Computed values

r2SCAN+rVV10 on rescaled rev-vdW-DF2 geometries predicts that F absorbed interstitially just beneath the Al3Sc(111) surface with Al/Sc termination (F coverage of 1.1 atoms/nm², most favorable site at most 2.15 Å beneath the surface) (remark: the same calculation in rev-vdW-DF2 missed its lab check on pure metals) has an absorption energy of fluorine with respect to gaseous HF minus half a molecule of H2 (negative values are exothermic) of 0.11 eV and an energy relative to the F adatom of 2.04 eV.

DFT (PBEsol) predicts that Ni on Si's site paired with one Si vacancy in orthorhombic dinickel silicide (Ni2Si) (Pnma, no. 62) (remark: not checked against measurements) has a binding energy (Si vacancy and Ni on Si's site, isolated defects minus complex) of -0.03 eV.

HSE06 + Boltzmann transport with a constant relaxation time predicts that 1H-CaAlSi (DFT-r2SCAN optimised crystal structure) (remark: the same calculation in r2SCAN missed its lab check on Hall coefficients for a constant mean free path; the mean Hall coefficient's sign depends on the scattering that is assumed) has a weak-field ordinary Hall coefficient at 295 K with the magnetic field along the a axis of 0.512 ×10⁻¹⁰ m³/C, an ordinary weak-field Hall coefficient at 295 K with the field along the c axis (negative for electron-like carriers) of 0.224 ×10⁻¹⁰ m³/C and a directionally averaged low-field Hall coefficient R_0 at T = 295 K of 0.416 ×10⁻¹⁰ m³/C.

DFT (PBEsol) predicts that Ta at a Σ = 7 (0001) twist boundary in hcp Ru (1 solute atom per 1.33 nm²) (remark: only its sign in r2SCAN was checked against measurements) has a Rice-Wang ΔW_sep per solute, most favorable free-surface site on either side of the fracture (< 0 embrittling) of -0.06 eV.

transition-state theory on optB88-vdW//r2SCAN+rVV10 gives H2 adsorbed on β-Si3N4(0001) with 6.0 OH and 6.0 NH per nm², carrying the product of O-H* + MoO2Br2 → O-MoO2Br* + HBr (1.50 nm² periodic slab, gas held at 10 Pa) (remark: not checked against measurements; the reference surface relaxed to a lower form; the slab has a lower form) a log10 of the equilibrium fractional coverage of the molecular (non-dissociated) precursor state at 250 °C, ignoring its reactions of -7.9.

LAK on r2SCAN geometries gives a Zn atom (neighbours O at 1.93, 1.97 and 2.02 Å; H at 2.25 Å; nearest metal Zn at 2.89 Å; 2.18 Å from the defect) at an O vacancy holding one H (charge 0; as H on metal; the missing O was bonded to 1 Ga and 3 Zn; nearest metals Ga at 1.8 Å, Zn at 2.1 Å, Zn at 2.2 Å, Zn at 3.0 Å and Ga at 3.3 Å) in amorphous gallium-zinc oxide (1:2 Ga:Zn) (remark: a learned potential made the glass; this form is never the stable one in HSE06) a N_s↑ − N_s↓ in the atom's PAW sphere of 0.015 electrons, a p-projected spin density integrated over the atomic PAW sphere of 0.012 electrons and a l = 2 spin population in the atom's PAW augmentation sphere of 0.015 electrons.

DFT (r2SCAN) predicts that an O atom (bonded to 1 In, 2 Ga and 1 Zn; 2.88 Å from the defect) at an O vacancy holding two H (charge +2; as one H on metal and a hydroxyl; the missing O was bonded to 3 In and 1 Zn; nearest metals In at 2.1 Å, In at 2.1 Å, In at 2.6 Å, Zn at 2.7 Å and Ga at 3.2 Å) in a-InGaZnO4 model prepared by cooling at 3 K/ps (remark: not checked against measurements; a learned potential made the glass; without the cell's charged background, about 0.2 eV higher per unit of positive charge; with the core hole its sign may differ) has an O 1s binding energy shift without final-state effects, relative to the O average in the defect-free film of 0.07 eV and an O 1s binding energy shift in the initial-state approximation, relative to the same atom without the defect of 0.32 eV.

r2SCAN+rVV10 gives tantalum- and nitrogen-doped HfO2 in the nonpolar Pbcn o-phase (6.25% of cation sites and 3.12% of anion sites, respectively) (zero external stress, random alloy modelled by one Hf30Ta2O62N2 SQS) an average effective coordination number of N of 2.5 and a mean bond length around N of 1.993 angstrom.

DD-r2SCAN predicts that a substitutional Mn impurity at the La site (Mn_La) in A-type lanthanum(III) oxide (net spin moment: 4 μB for charge 0, 5 μB for charge -1) has a ΔQ (0/-1) of 8.82 amu^½ Å and a largest atom displacement on changing charge state, 0/-1 of 0.81 angstrom.

r2SCAN ΔSCF on r2SCAN+rVV10 geometries predicts that a surface Ti atom (bonded to F and 4 O; 1.4 Å below the surface's top heavy atom; one of 6 alike) of fluorinated anatase TiO2(001), with 4.7 terminal F per nm² (remark: its lab check passed, but had no case like this; the real surface's full reconstruction is left out; less sure for a transition metal in a compound) has a Ti 2p3/2 BE shift from the substrate signal of -0.02 eV, an initial-state component of the Ti 2p3/2 binding energy shift with respect to the substrate line of -0.52 eV and a Ti 2p3/2 XPS shift due to final-state effects, measured from the substrate's own peak of 0.50 eV.

ωB97M-V/SMD//B3LYP-D4 with no outer waters predicts that the aqueous equilibrium [VO(OH)3] + H4SiO4 ⇌ [VO(H3SiO4)(OH)2] + H2O (ligand, in any protonation state: silicate) (remark: not checked against measurements, and ωB97M-V/SMD's mean absolute error on binding constants is 8.1 log units) has a decadic logarithm of K_eq at 25 °C of -0.1 and a standard reaction free energy ΔG° at 25 °C of 0.8 kJ mol⁻¹.

r2SCAN+rVV10 predicts that a freestanding (-101)-oriented monoclinic HfO2 (P21/c) thin film with a thickness of 8 cation layers (adsorbate: O as peroxide, atoms added per face per cell: 3, cell area: 35 Å²) (remark: not checked against measurements) has a mean bond length of peroxide O bound to 3 cations (at the surface) of 2.20 Å and a mean Bader charge of peroxide O bound to 3 cations (at the surface) of -0.76 e.